Task: estimate the r2SCAN+rVV10 result for polar orthorhombic ZrO2 with Ce substituting for 6.25% of the cations ((111) thin film under +2% biaxial strain, one quasirandom Zr30Ce2O64 supercell).
Answer: density (ρ) 5.960 g cm⁻³ and effective frequency of the polar phonons 275 1/cm

Task: estimate the LAK ΔSCF on r2SCAN geometries result for an O atom (neighbours In at 2.08 Å (which has 5 O), In at 2.20 Å (5 O), In at 2.26 Å (6 O), Zn at 2.43 Å (5 O); 2.67 Å from the defect) at interstitial H (charge -1; as H on metal; nearest metals In at 1.8 Å, Zn at 1.9 Å, Ga at 2.7 Å, In at 2.9 Å and In at 3.3 Å) in amorphous In-Ga-Zn-O (In:Ga:Zn = 3:1:1) (remark: not checked against measurements; a learned potential made the glass; usually not the lowest form at this charge; without the cell's charged background, about 0.2 eV higher per unit of positive charge).
Answer: ΔBE(O 1s) relative to the O mean in the defect-free film -0.72 eV

Task: estimate the r²SCAN result for Sn_Ti in a-TiSi (mean across local environments, one per site) (remark: not checked against measurements; a learned potential made the glass; other atoms move most in some hops; some hops end in hardly any well; some hops differ from the host atom's; sites were chosen for an easy hop of the host's atom).
Answer: activation energy of the vacancy hop relative to that of Ti itself (difference in barriers minus vacancy binding) -0.51 eV

Task: estimate the scalar-relativistic ωB97M-V result for an isolated pair of neutral Mn and Ga atoms (lowest electronic state found, head-on collision, by centre-of-mass energy) (remark: not checked against measurements).
Answer: apsis of the collision at 1 eV 2.041 Å, apsis of the collision at 3 eV 1.802 Å, apsis of the collision at 10 eV 1.520 Å, apsis of the collision at 30 eV 1.266 Å, apsis of the collision at 100 eV 0.990 Å and apsis of the collision at 300 eV 0.754 Å

Q: What does PBEsol ΔSCF on r2SCAN+rVV10 geometries give for a Cl atom (bonded to Sn, and to Ru of the surface; Cl-Sn 2.78 Å, Cl-surface Ru 2.40 Å) of intact adsorbed SnCl4 on clean (110)-oriented RuAl surface (adsorbed at an areal density of 1.00/nm²) (remark: not checked against measurements; partly dissociated, with a bond stretched by over 18%; at best metastable, as a reacted form is lower)?
A: The Cl 2p3/2 CLS vs. Sn-bonded Cl in gas-phase SnCl4 (WF of the adsorbate-free surface added) is -3.73 eV.

Q: What does HSE give for the Mg_Si defect in silicon (charge +1, spin 3/2, about Td symmetry, nucleus: Si with 4 Si at 2.33 to 2.36 Å, 3.9 Å from the atom with the most spin, mean of 12 alike) (remark: the isotropic part lacks core polarization)?
A: The smallest-magnitude principal value of the ²⁹Si hyperfine tensor is -0.84 MHz, the ²⁹Si hyperfine parameter A_2 (principal values ordered by magnitude) is 2.60 MHz and the ²⁹Si A-tensor eigenvalue of greatest magnitude is 2.78 MHz.

Q: What does HSE give for Si on Y's site in cubic Y2O3 (space group Ia-3) (in its lowest form at each charge) (remark: not checked against measurements)?
A: The P_min (q = +1, E_F at VBM), lowest principal value of the elastic dipole tensor P_ij (P > 0 for expansion) is -13.1 eV, the intermediate principal value of the elastic dipole tensor (positive = expansive) for charge state +1, Fermi level at the VBM is -12.2 eV and the elastic dipole tensor, max. principal value (q = +1, E_F at VBM, > 0 for expansion) is -7.8 eV.

Task: estimate the LAK on r2SCAN geometries result for an In atom (neighbours O at 2.05, 2.10, 2.14, 2.14 and 2.29 Å; nearest metal Ga at 2.95 Å; 4.74 Å from the defect) at an O vacancy (charge +1; the missing O was bonded to 1 In, 1 Ga and 2 Zn; nearest metals Ga at 1.7 Å, Zn at 2.1 Å, Zn at 2.2 Å, In at 2.4 Å and Zn at 3.5 Å) in amorphous In-Ga-Zn-O (In:Ga:Zn = 4:2:3) (remark: not checked against measurements; a learned potential made the glass; the isotropic part lacks core polarization; this form is never the stable one in HSE06).
Answer: isotropic ¹¹⁵In HFCC 96.0 MHz, principal hyperfine parameter A_ii of ¹¹⁵In (smallest in magnitude) 93.0 MHz, second-strongest principal hyperfine coupling to the indium-115 nucleus 93.0 MHz and ¹¹⁵In hyperfine coupling tensor principal component (largest in magnitude) 102 MHz

Task: estimate the DD-PBE0 on HSE06 geometries result for H_i–N_O in sapphire (alumina) (charge -1, spin 1/2, about C1 symmetry, nucleus: O with 4 Al at 1.87 to 1.99 Å and 1 H at 2.04 Å, 2.04 Å from the atom with the most spin) (remark: this charge is never the stable one).
Answer: isotropic ¹⁷O hyperfine constant A_iso -40.7 MHz, b(¹⁷O) in A∥ = a + 2b -9.34 MHz, C_Q(¹⁷O) 2.28 MHz and net unpaired spin inside the atomic Voronoi polyhedron 0.050 electrons

Task: estimate the LAK on r2SCAN geometries result for a Zn atom (neighbours O at 1.93, 1.96 and 2.00 Å; H at 1.72 Å; nearest metal Zn at 2.65 Å; 1.72 Å from the defect) at interstitial H (charge -1; as H on metal; nearest metals Zn at 1.7 Å, Zn at 1.9 Å, Zn at 2.3 Å, Zn at 2.6 Å and Zn at 3.1 Å) in amorphous In-Zn oxide (In:Zn = 1:5) (remark: such values missed their lab check; a learned potential made the glass; usually not the lowest form at this charge; the sign means little, as η is near 1).
Answer: nuclear quadrupole coupling constant C_Q of ⁶⁷Zn -15.2 MHz and η (EFG) 0.90

Q: What does r2SCAN+rVV10 give for the reaction Ge2H6(g) → GeH3* + GeH3* (dissociative adsorption) at two bonded surface atoms (bare Ge and bare Ge) on otherwise H-covered Ge(110) (1.36 nm² cell) (remark: other bonds change too; the product isn't quite the equation's)?
A: The ZPE correction to the reaction energy, separated reactants → product is -0.03 eV.

Q: What does PW6B95-D3(BJ)//ωB97X-D3(BJ) give for an intermediate of the gas-phase protolysis Mo(CH2CHCH2)Cp(CO)2 + HCl → MoCpCl(CO)2 + CH3CHCH2 (2S + 1 = 1, sole reacting bonds: old Mo-C, new H-C) (remark: not checked against measurements)?
A: The relative enthalpy at 298 K (vs. separated reactants) is 86.7 kJ mol⁻¹.

Q: What does PBE0-D3(BJ)//ωB97X-D3(BJ) give for electron-impact cracking of MoCl5(NH2) gas to MoCl4(NH2)⁺ + Cl + 2e⁻ (remark: not checked against measurements)?
A: The thermochemical threshold E_th(0 K) is 10.06 eV.

Task: estimate the transition-state theory on rev-vdW-DF2//r2SCAN+rVV10 result for the etch step (*O)3SiCl + HF(g) → (*O)3SiF + HCl(g) (HF replacing Cl) on hydroxylated α-cristobalite SiO2(101) (4.9 OH/nm², single silanols) (in-plane cell area of 1.63 nm²) (remark: r2SCAN+rVV10 missed its lab check on barriers; a higher saddle may lie on the way).
Answer: log10(r/s⁻¹) for barrier crossing per vacant site from the gas at 1 Torr and 25 °C -15.6, log10(r/s⁻¹) for barrier crossing per vacant site from the gas at 1 Torr and 250 °C -7.8, log10(r/s⁻¹) for barrier crossing per vacant site from the gas at 1 Torr and 600 °C -3.5, base-10 logarithm of the first-order rate constant in s⁻¹ for reaction of the adsorbed reactant at 25 °C -15.5, base-10 logarithm of the first-order rate constant in s⁻¹ for reaction of the adsorbed reactant at 250 °C -3.3 and base-10 logarithm of the first-order rate constant in s⁻¹ for reaction of the adsorbed reactant at 600 °C 3.2

Task: estimate the GGA-PBEsol result for wz-AlN:Zn,Ta with 33.3% Zn and 16.7% Ta as percentages of all cation sites (fully relaxed Al24Zn16Ta8N48 supercell, one special quasi-random structure) (remark: the same calculation in r2SCAN+rVV10 missed its lab check; linear only in small strains).
Answer: thickness-mode electromechanical coupling coefficient kt² 11.8 %

Task: estimate the PBE0-D3(BJ)/SMD//B3LYP-D4 with 12 explicit outer waters result for the aqueous equilibrium [Mg(H2O)6]²⁺ + HO2⁻ ⇌ [Mg(HO2)(H2O)5]⁺ + H2O (ligand, in any protonation state: peroxide) (remark: the same calculation in ωB97M-V/SMD missed its lab check; the method's mean absolute error on like measurements is 2.2 log units).
Answer: binding constant expressed as log10 K at 25 °C 3.2